DFT results

PET-OMAD-S (machine-learned potential) run on Cd2Zn4S5Se in R3m finished: lowest q = 0 optical phonon frequency ν_opt (minus sign if imaginary) = 29.38 cm^-1
HISS run on SnGe₃Pb₆ in I4̄m2 finished: mean density of states in a window of roughly ±0.2 eV centred on EF = 0.158 states/eV per atom
HSE06 run on CaNbOsGa in F-43m finished: formation energy from the elements = -0.08 eV per atom
LDA run on Cs₃KH₄O₄ in P1 (remark: doubtful: it includes the strain energy of another functional's geometry) finished: formation energy from the elements = -1.55 eV per atom